- HfNbO4 (space group Cmmm): LAK N(E) within ~0.2 eV of EF 0.408 states/eV per atom
- PZT 50/50 (Pb2ZrTiO6) (space group P4mm): MS2 (remark: doubtful: it includes the strain energy of another functional's geometry) formation energy from the elements -2.6 eV/atom
- TaTi4N5 (space group Immm): SevenNet-0 (machine-learned potential) (remark: without LO-TO splitting) top zone-centre optical mode 545 cm^-1
- Pt4GeSi3 (space group Pm), (100) in-plane biaxial strain of -3.6%: PBEsol N(E) within ~0.2 eV of EF 0.274 states/eV per atom, strain energy Es 34.79 meV per atom, direction-averaged in-plane stress σip (positive for tension) -9.771 GPa
- AgAuHgSiS4 (space group I-4): LDA crystal density 6.524 g/cm^3, average nearest-neighbor distance 2.272 Å, cell length a 5.524 Å, unit-cell parameter c 11.04 Å, mean distance between the sulfur site and the 4 closest atoms 2.401 Å
- MnCdTe2 (space group I-42d): PET-OMat-S (machine-learned potential) (remark: not the ground state) volume 34 Å³ per atom
- Sn4InPdY2 (space group P4/mmm), uniaxially strained by +3% along [110]: PBEsol ⟨ε⊥⟩ -1.000 %
- GaInSb2 (space group P3m1): LDA wavenumber of the lowest-lying optical phonon at the Brillouin zone centre (negative if imaginary) 31.96 cm^-1
- Cd2CrO4 (space group Pbam): r2SCAN net magnetization 0.0 μB per atom
- AlSc2YN4 (space group I4/mmm): vdW-DF hole effective mass (harmonic mean over directions) 0.384 mₑ
- Ta2S5 (space group Pmm2): RPBE N(E) within ~0.4 eV of EF 0.302 states/eV per atom
- YAlO3 (space group R-3c), +1.5% uniaxial strain along [0001]: PBEsol cell length a 5.243 Å, unit-cell parameter c 12.79 Å, crystal density 5.364 g/cm^3, average nearest-neighbor distance 1.959 Å, minimum first-shell distance around Y 2.227 Å, maximum first-shell bond length around yttrium 2.227 Å; vs measured: unstrained YAlO3 (perovskite, Pnma): density = 5.35 g/cm³ (from unit-cell volume)